formula & case & functional & remark & initial-state oxygen 1s core-electron binding energy minus its mean value in the film without defects [eV] & initial-state contribution to the O 1s binding energy shift, referenced to the same atom with no defect present [eV] \\
\hline
InGaZnO4 in the amorphous phase & O atom (bonded to 2 In, 1 Ga and 1 Zn; to 3 In and 1 Ga without the defect; 2.83 Å from the defect) at an O vacancy holding one H (charge -1; as H on metal; the missing O was bonded to 2 In and 1 Zn; nearest metals In at 1.9 Å, Zn at 2.2 Å, In at 2.2 Å, Ga at 3.3 Å and Ga at 3.6 Å) & DFT-r2SCAN & not checked against measurements; a learned potential made the glass; it may ionize in a larger cell; metals trap two of the electrons, and in HSE06 such forms are almost never as stable as charge +1; includes a lasting rearrangement of the glass; without the cell's charged background, about 0.2 eV higher per unit of positive charge; with the core hole its sign may differ & 0.07 & -0.05 \\